compound; symmetry; system; method; remark; result
ordered Ga2.5Al2.5C3N; P3m1; +3.6% shear strain between [11-20] and [1-100]; PET-OMat-S (machine-learned potential); -; "energy relative to the unstrained cell 4.826 meV/atom; shear stress 3.575 GPa"
CuAu-type CuInS2; -; +1% uniaxial strain along [100]; DFT (PBEsol); -; "energy relative to the unstrained cell 0.455 meV/atom; uniaxial stress, positive in tension 0.787 GPa"
B2NP; -; 2D sheet, -1.5% biaxial strain in its plane; MACE-MPA-0 (machine-learned potential); doubtful: it relaxed to a cell whose proportions differ from the given one's by over 8%; "energy relative to the unstrained cell 8.697 meV/atom; mean in-plane stress, positive in tension -2.755 N/m"
ordered W0.75Mo0.25Se2; Imm2; +2% biaxial strain in the (010) plane; PBE+D3(BJ); -; "energy relative to the unstrained cell 10.67 meV/atom; mean in-plane stress, positive in tension 4.263 GPa"
ordered InGa0.5Al0.5O3; P-6m2; +0.75% uniaxial strain along [0001]; DFT (PBE); -; "energy relative to the unstrained cell 0.414 meV/atom; uniaxial stress, positive in tension 1.494 GPa"
altaite (PbTe); -; +2.4% uniaxial strain along [001]; DFT (PBE); -; "energy relative to the unstrained cell 6.394 meV/atom; uniaxial stress, positive in tension 2.257 GPa"
tantalum niobium vanadium nitride (TaNb3VN5); Cm; -3.6% biaxial strain in the (001) plane; PET-OMat-S (machine-learned potential); -; "energy relative to the unstrained cell 63.82 meV/atom; mean in-plane stress, positive in tension -28.42 GPa"
θ-CuGa2; P4/mmm; +1.5% biaxial strain in the (001) plane; PET-OMat-S (machine-learned potential); -; "energy relative to the unstrained cell 2.375 meV/atom; mean in-plane stress, positive in tension 1.545 GPa"
hexagonal CoGeMn; P63/mmc; +2.4% biaxial strain in the (0001) plane, other dimensions held; SevenNet-l3i5 (machine-learned potential); -; "energy relative to the unstrained cell 15.24 meV/atom; mean in-plane stress, positive in tension 7.549 GPa"
CdGeO7SiSn; P1; -1% biaxial strain in the (001) plane; DFT (PBE); -; "energy relative to the unstrained cell 1.812 meV/atom; mean in-plane stress, positive in tension -2.071 GPa"
CSeSnZn; I212121; +1.5% uniaxial strain along [010]; PBE+D3; -; "energy relative to the unstrained cell 1.108 meV/atom; uniaxial stress, positive in tension 1.100 GPa"
GeSi5N8; Pm; -1.6% biaxial strain in the (010) plane; GFN1-xTB (tight binding); -; "energy relative to the unstrained cell 7.219 meV/atom; mean in-plane stress, positive in tension -6.333 GPa"
PdPb4; Ccce; +1% uniaxial strain along [010], other dimensions held; EAM (force field); -; "energy relative to the unstrained cell 0.340 meV/atom; uniaxial stress, positive in tension 0.377 GPa"
ordered Sn0.5Ge0.25Si0.25; Pmm2; -1% biaxial strain in the (001) plane; DFT (PBE); -; "energy relative to the unstrained cell 1.622 meV/atom; mean in-plane stress, positive in tension -0.899 GPa"
ordered In0.5Ga0.5N; Cm; -1.5% uniaxial strain along [001]; PET-MAD-S 1.6 (machine-learned potential); -; "energy relative to the unstrained cell 1.841 meV/atom; uniaxial stress, positive in tension -3.028 GPa"
aluminum indium gallium arsenide (AlInGa4As6); Cm; +3.6% biaxial strain in the (001) plane; DFT (PBE); -; "energy relative to the unstrained cell 24.89 meV/atom; mean in-plane stress, positive in tension 4.121 GPa"